{"compound": "Mn3FeIr6", "space_group": "P4/mmm", "system": "transition: Curie", "method": "r²SCAN", "energy of the spin-disordered state relative to the magnetically ordered state [meV per spin]": 144, "retention of local moment size upon spin disordering [%]": 100, "change in pressure from ordered to disordered local moments [GPa]": 1.4}